r²SCAN-D4//ωB97X-D3(BJ) run on SiH2I2 + (CH3)2NNH2 → SiHI2NHN(CH3)2 + H2 (gas-phase protonolysis) (remark: the same calculation in ωB97M-V missed its lab check on activation energies) finished: Δ‡H at 298 K (singlet PES, referenced to separated reactants) = 120.6 kJ mol⁻¹